First-principles data

amorphous SiO2 with 4.1 OH per nm², reaction O-H* + O-La(C5H5)2* → (O)2La(C5H5)* + CpH (later ligand exchange; following O-H* + LaCp3 → O-La(C5H5)2* + CpH; the grafted La is bonded to one O and two OH of the surface), 1.45 nm² cell by r2SCAN+rVV10 (remark: one patch of a glass that a learned potential made) -> TS bond length of the new H-C bond 1.43 Å, TS bond length of the new La-O bond 2.41 Å, TS bond length of the scissile O-H bond 1.21 Å, La-C distance at the transition state (a bond that the reaction breaks, shortest of 5) 3.24 Å, La-C distance at the transition state (a bond that the reaction breaks, longest of 5) 4.19 Å, saddle-point imaginary-mode frequency (lower bound) 953 cm⁻¹
hydroxylated bixbyite In2O3(111), OH_br density = 3.4 nm⁻² (br = bridging), reaction O-H* + InMe2(dmp) → O-InMe(dmp)* + CH4 (first ligand exchange; dmp = 3-dimethylaminopropyl), lateral cell area of 1.78 nm² by r2SCAN+rVV10 -> d(H–C) at the TS (bond formed) 1.38 Å, d(In–O) at the TS (bond formed) 3.48 Å, d(O–H) at the TS (bond cleaved) 1.27 Å, d(In–C) at the TS (bond cleaved) 2.50 Å, lower bound on the imaginary mode frequency at the first-order saddle point 1208 cm⁻¹
hydroxylated wurtzite ZnO(0001), with 5.6 bridging OH per nm², reaction O-H* + O-ZnMe* → (O)2Zn* + CH4 (later ligand exchange; following O-H* + ZnMe2 → O-ZnMe* + CH4; the grafted Zn is bonded to one O and one OH of the surface), 1.08 nm² cell by r2SCAN+rVV10 (remark: the polar slab has an unscreened field) -> TS bond length of the new H-C bond 1.31 Å, TS bond length of the new Zn-O bond 2.40 Å, TS bond length of the scissile O-H bond 1.37 Å, TS bond length of the scissile Zn-C bond 2.19 Å, saddle-point imaginary-mode frequency (lower bound) 1079 cm⁻¹
hydroxylated hexagonal La2O3(0001) surface with 10.0 OH/nm², reaction O-H* + O-AlMe2* → (O)2AlMe* + CH4 (later ligand exchange; following O-H* + AlMe3 → O-AlMe2* + CH4; the grafted Al is bonded to one O and one OH of the surface), lateral cell area of 1.20 nm² by r2SCAN+rVV10 (remark: other bonds change too) -> d(H–C) at the TS (bond formed) 1.90 Å, d(Al–O) at the TS (bond formed) 1.85 Å, d(O–H) at the TS (bond cleaved) 0.99 Å, d(Al–C) at the TS (bond cleaved) 2.77 Å, lower bound on the imaginary mode frequency at the first-order saddle point 132 cm⁻¹